Computed values

When diamond-cubic germanium(111) (13.1 Å thick hydrogen-passivated film) is calculated with PBEsol, the electron affinity is 4.06 eV. We ran PBE on a neutral vacant strontium site (VSr) in O6 Sn1 Sr2 Ti1 (space group C2/m) (30 atoms/cell) (remark: doubtful: the moment doesn't fit the electron count, so bands are partly filled on this k-mesh) and found that its net spin magnetisation per cell is 1.497 μ_B and its maximum site-projected spin moment is 0.154 μ_B. We ran PBE on Hf1 Mo1 N6 Ti3 Zr1 (space group Cm) and found that its near-Fermi-level density of states (DOS, window half-width ≈ 0.4 eV) is 0.408 states/eV per atom. We ran PBE on the (110) facet of MgCO3 (magnesium carbonate) (space group Pnma) (9.4 Å thick film) and found that its surface formation energy is 0.59 J m-2. When Hf2Sn2S3TeSe4 (space group Pm) is calculated with PBE+D3(BJ), the average volume per atom is 25.1 Å³ per atom. When Cr3Si (space group Fm-3m) is calculated with PBEsol, the near-Fermi-level density of states (DOS, window half-width ≈ 0.2 eV) is 0.844 states/eV per atom, the mean Fermi velocity ⟨v_F⟩ is 2.963 10⁵ m/s, the DOS spin polarization near E_F is -2.30 % and the maximum site-projected spin moment is 0.631 μ_B. When ordered Sc0.5Al0.5N(11-20) (space group P-6m2) (3.5 Å thick film) is calculated with HSE06, the computed E_gap is 2.18 eV. We ran TPSS on a hafnium-on-zirconium substitution (HfZr) (next to 5 C and 1 N) in C1 N1 Zr2 (space group P4/mmm) (x_Hf = 16.7%) and found that its near-Fermi-level density of states (DOS, window half-width ≈ 0.4 eV) is 0.251 states/eV per atom.